First-principles data

| Compound | Symmetry | Theory | Zero-frequency electronic refractive index | Electronic part of the relative permittivity (εel) | Refractive index n (λ = 589 nm) | Long-wavelength Δn | Optical anisotropy Δn (589 nm) | Vd |
|---|---|---|---|---|---|---|---|---|
| SrUO8Se2 | No. 2 | r2SCAN shifted to the HSE06 gap | 1.83 | 3.34 | 1.87 | 0.076 | 0.089 | 29 |